DFT results

Sc3BSe6 (C2/m, monoclinic) by r²SCAN+rVV10 → formation energy -1.49 eV/atom
NiAs-type beryllium selenide by DFT (r2SCAN) → formation energy -0.37 eV/atom
Fe2Co2B (C2/m, monoclinic) by DFT (r2SCAN) → formation energy -0.17 eV/atom
InNbO3 (Pca21, orthorhombic) by DFT (r2SCAN) → formation energy -2.33 eV/atom